Computed values

With HSE06, we obtain for Hf₂N₂S in P-3m1, no. 164 a ΔHf of -1.86 eV per atom.
Calculations on Ba₂Bi in I4/mmm, no. 139 with r2SCAN+rVV10 yield a ΔHf of -1.01 eV per atom.
With r2SCAN+rVV10, we obtain for Hf2Te5 in P21/m a ΔHf of -0.83 eV per atom.
With r2SCAN, we obtain for In₂WO₆ in Pbcn, no. 60 (NM calculation) a ΔHf of -2.06 eV per atom.
Calculations on ScPtAs in Pnma with r2SCAN+rVV10 yield a ΔHf of -1.20 eV per atom.
With r2SCAN, we obtain for BaPbZr₂O₆ in Imm2, no. 44 a ΔHf of -3.15 eV per atom.
With r2SCAN+rVV10, we obtain for AgSiTe₂ in P-1, no. 2 a ΔHf of -0.08 eV per atom.
With r2SCAN+rVV10, we obtain for Al₂HfSe₅ in Pnma, no. 62 a ΔHf of -1.15 eV per atom.
Calculations on SrMg₅Ge₃ in P4/nmm, no. 129 with r2SCAN yield a ΔHf of -0.45 eV per atom.
With r2SCAN, we obtain for ErFe₃B₂ in P6/mmm, no. 191 a ΔHf of -0.27 eV per atom.
With r2SCAN+U, we obtain for NiV₂O₆ in P2₁/c, no. 14 a ΔHf of -2.08 eV per atom.
Calculations on NbNF₂ in P2₁/c, no. 14 with r2SCAN+rVV10 yield a ΔHf of -2.46 eV per atom.
Calculations on As₂Se₃ in C2/m, no. 12 with r2SCAN+D4 yield a ΔHf of -0.12 eV per atom. Experiment gives As2Se3 (phase not stated) a formation enthalpy of -24.5 kcal/mol (298 K).
Calculations on Li3In3Sn5 in P63mc with r2SCAN+rVV10 yield a ΔHf of -0.21 eV per atom.
With r2SCAN, we obtain for BaCoTe₃ in P2₁/c, no. 14 a ΔHf of -0.91 eV per atom.
With r2SCAN, we obtain for Mo₃B in Cmcm, no. 63 a ΔHf of -0.18 eV per atom.